Computed values

## Al4Ga2N3P3 in Cm, monoclinic, Cd_Ga center (4-fold site), substituted fraction x = 1/4
vdW-DF2 results
remark: doubtful: it includes the strain energy of another functional's geometry
energy of substitution: 1.58 eV

## CrBaP2O7 in P-1, triclinic, neutral Va_O center (site 3 of 7), 44-atom supercell
HSE06 results
mean radial displacement of the defect's first coordination shell (positive outward): -0.152 angstrom
maximum host-atom displacement: 0.157 angstrom

## BaB2VO6 in R-3
HSE06 results
computed electronic gap between occupied and empty levels: 2.744 eV
maximum local spin moment: 0.987 Bohr magnetons

## Mo2FeCsO8 in P-3, trigonal, neutral Fe_Mo center, 36-atom supercell
DD-r²SCANH results
remark: not the ground state
computed largest spacing between adjacent energy levels near the Fermi level: 4.258 eV
computed electronic gap between occupied and empty levels: 4.258 eV
total spin magnetic moment of the cell: 17 Bohr magnetons
maximum local spin moment: 4.252 Bohr magnetons

## VHf2TaC4 in R-3m, (11-20) surface, 4.7 Å film
PBEsol results
electron work function: 3.96 eV

## Ba4TeSe3S4 in Cm
HSE06+D3 results
formation energy referenced to the Cmcm phases of BaSeS and BaTeS: 1.299 meV/atom

## AlInTe3(010) slab in P21/c, monoclinic, 12.2 Å slab
HSE03 results
computed smallest direct gap: 1.407 eV

## TlLiSSe in C2, monoclinic, P_S center, substituted fraction x = 1/10
HSE06 results
computed largest spacing between adjacent energy levels near the Fermi level: 1.260 eV
computed electronic gap between occupied and empty levels: 1.260 eV
total spin magnetic moment of the cell: 1 Bohr magnetons
maximum local spin moment: 0.557 Bohr magnetons

## KTbS2 in R-3m
HSE06 results
computed electronic gap between occupied and empty levels: 3.055 eV
maximum local spin moment: 5.900 Bohr magnetons

## Pt6ScY5 in C2/m, monoclinic, neutral Va_Y center (next to 8 Pt, 2 Sc and 4 Y), 24-atom supercell, referenced to the pure elements
vdW-DF-C09 results
remark: doubtful: it includes the strain energy of another functional's geometry
E_f: 2.67 eV

## rock-salt InN in Fm-3m, cubic, vanadium at the indium position, substituted fraction x = 1/16
r²SCAN+D3(BJ) results
total spin magnetic moment of the cell: 1.984 Bohr magnetons
maximum local spin moment: 1.831 Bohr magnetons

## Co2Hf in Fd-3m, cubic
WC results
DOS near EF (about ±0.4 eV): 1.312 states/eV per atom

## NbVO4(001) slab in C2/m, monoclinic, 18.7 Å slab
HISS results
computed band-gap energy: 3.56 eV

## Ni3CuScLa in P3m1, trigonal
PBEsol results
DOS near EF (about ±0.4 eV): 0.819 states/eV per atom
formation energy referenced to the P6/mmm phases of LaScCu4 and LaScNi4: 1.844 meV/atom

## In2TeS in R3m, rhombohedral
r²SCAN+D3(BJ) results
formation energy from the elements: -0.56 eV per atom

## Al4In4P7As in Pm, monoclinic
DD-r²SCANH+SOC results
computed largest spacing between adjacent energy levels near the Fermi level: 2.087 eV
computed electronic gap between occupied and empty levels: 2.087 eV

## PbSi5Ge6 in P3m1, trigonal, neutral Va_Ge center (site 2 of 6), 36-atom supercell, referenced to the pure elements
MACE-MPA-0 (machine-learned potential) results
remark: doubtful: the cell's symmetry or starting geometry may have kept it from a lower structure
E_f: -0.24 eV

## SnPd6Ca2(0001) slab in P-3m1, trigonal, 17.9 Å slab
PBEsol results
E_surf: 1.10 J m⁻²

## TaSe4 in P4/mcc, (110) surface, 12.5 Å film
PBEsol results
electron work function: 4.02 eV

## Pt4YGe(001) slab in Pmma, orthorhombic, 13.7 Å slab
r²SCAN+SOC results
DOS near EF (about ±0.2 eV): 0.414 states/eV per atom

## NiZr4Ge in I422, tetragonal, neutral Va_Ge center, 24-atom supercell
HSE06 results
DOS near EF (about ±0.4 eV): 0.875 states/eV per atom

## PtCo2Te4 in I41/amd, tetragonal, Se_Te center, substituted fraction x = 1/16
BEEF-vdW results
remark: doubtful: it includes the strain energy of another functional's geometry
energy of substitution: 0.03 eV

## Pb3SSe2(010) slab in P21/m, monoclinic, 4.3 Å slab
HSE06 results
electron affinity: 2.95 eV

## AuCu7 in Fm-3m, neutral Cu-on-Au antisite, 32-atom cell, Cu-rich
PBEsol results
E_f: 0.05 eV